Simulation summary

HSE06-D3//r²SCAN+rVV10 run on AlCl₃ adsorbed on H-terminated Ge(110), with one H on each top Ge atom, 0.74 intact molecules per nm² (remark: not checked against measurements) finished: adsorption energy with respect to 1/2 Al₂Cl₆(g) = -0.20 eV